Simulation summary

According to r2SCAN+rVV10//rev-vdW-DF2, the decomposition of surface-bound NHN to surface-bound NH and nitrogen adatom on Ru(10-11) (remark: the same calculation in rev-vdW-DF2 missed its lab check) has an activation barrier relative to the adsorbed reactant of 0.53 eV.
At the B2GP-PLYP-D3(BJ)//ωB97X-D3(BJ) level, the gas-phase dissociation ZrCl(NMe2)2 → Zr(NMe2)2 + Cl (remark: not checked against measurements; a ground state's spin is unsure) shows a bond dissociation energy at 0 K of 5.54 eV.
According to HSE06, vanadium on W's site in free-standing monolayer 2H-WTe2 (remark: such sites, shapes and spins missed their lab check) has a d_NN(V–Te), q = -1 of 2.68 angstrom and a Bader charge of the V atom in charge state -1 of 1.07 e.
At the CCSD(T)//PBE0-D3(BJ) level, the gas-phase reaction WO2Cl2 + HF → WO2FCl + HCl shows an enthalpy of reaction at 298 K of 2.6 kJ/mol.
According to ωB97M(2)//PBE0-D3(BJ), the gas-phase reaction GeF4(C2H4) → GeF4 + C2H4 (remark: not checked against measurements; a ligand is only loosely held) has a bond dissociation energy at 298 K (as an enthalpy) of 7.8 kJ/mol.
According to BEEF-vdW on rev-vdW-DF2 geometries, an ordered monolayer of the carboxylic acid C19H38O2 (R-COOH → RCOO* + H*, R = octadecyl, H* on a surface anion) on pristine (001) facet of monoclinic-phase WO3 (remark: not checked against measurements; a small difference, which magnifies errors; at one density or more, protons moved, so the layer isn't quite the equation's product) has a ΔE per added molecule (1.84 → 3.69 molecules/nm², ΔE < 0 favorable) of -2.2 eV.
At the LC-ωPBE-D3(BJ)/SMD//B3LYP-D4 with no outer waters and a literature proton hydration energy level, the aqueous half-reaction [Cu(SO3)(H2O)3] + e⁻ ⇌ [Cu(SO3)(H2O)]⁻ + 2 H2O (ligand, in any protonation state: sulfite) (remark: the same calculation in ωB97M-V/SMD missed its lab check; the method's mean absolute error on like measurements is 0.44 V) shows an E°_red (vs. SHE) of 0.46 V.
At the CCSD(T)//ωB97X-D3(BJ) level, gaseous SiCpH2 (name: (cyclopentadienyl)dihydridosilicon) (remark: not checked against measurements) shows a VIE of 7.59 eV, an adiabatic ionisation energy of 6.16 eV, a vertical EA of 0.91 eV, an EA_ad (rearranged anion structure) of 1.61 eV and a vertical photodetachment energy of the anion in its rearranged form of 2.35 eV.
At the harmonic transition-state theory on r2SCAN+rVV10//rev-vdW-DF2 level, the reaction CH3C(CH)CH3* → CH3C(C)CH3* + H* on Rh(111) (remark: the same calculation in rev-vdW-DF2 missed its lab check on barriers; the slab's lower magnetic state isn't used) shows a base-10 logarithm of the forward reaction rate constant in s⁻¹ at 200 °C of 12.6, a base-10 logarithm of the forward reaction rate constant in s⁻¹ at 300 °C of 12.7, a base-10 logarithm of the forward reaction rate constant in s⁻¹ at 400 °C of 12.8 and a log10 of the site-normalized backward rate constant in s⁻¹ at unit coverages, 300 °C of 7.2.
At the r2SCAN level, a Zn atom (bonded to 3 O; to 4 O without the defect; 2.15 Å from the defect) at an O vacancy holding one H (charge -1; as H on metal; the missing O was bonded to 2 In and 1 Ga; nearest metals Zn at 1.5 Å, In at 1.9 Å, Zn at 2.1 Å, Zn at 2.6 Å and Ga at 3.0 Å) in melt-quenched amorphous InGaZnO4 (quench rate 270 K/ps) (remark: such values missed their lab check; a learned potential made the glass; metals trap two of the electrons, and in HSE06 such forms are almost never as stable as charge +1; includes a lasting rearrangement of the glass; the sign means little, as η is near 1) shows a ⁶⁷Zn C_Q of 46.1 MHz and an electric-field-gradient (EFG) asymmetry η of 0.97.
At the harmonic transition-state theory on rev-vdW-DF2 level, the surface reaction HCO(a) → CH(a) + O(a) on the N termination of ε-TaN(10-11) (remark: this method missed its lab check on barriers) shows a base-10 logarithm of the forward reaction rate constant in s⁻¹ at 200 °C of 1.5, a base-10 logarithm of the forward reaction rate constant in s⁻¹ at 300 °C of 3.5, a base-10 logarithm of the forward reaction rate constant in s⁻¹ at 400 °C of 5.0 and a log10 of the site-normalized backward rate constant in s⁻¹ at unit coverages, 300 °C of -9.7.
According to HSE06 on r2SCAN+rVV10 geometries, iron-doped tetragonal HfO2 (space group P42/nmc) with Fe on 18.8% of its cation sites and compensating vacancies on 4.69% of its O sites (fully relaxed, single Hf26Fe6O61 SQS) (remark: the same calculation in r2SCAN+rVV10 missed its lab check; the tetragonal cell is distorted, and is tetragonal only on average) has an energy relative to the polar orthorhombic Pca2_1 phase of -20.1 meV per formula unit.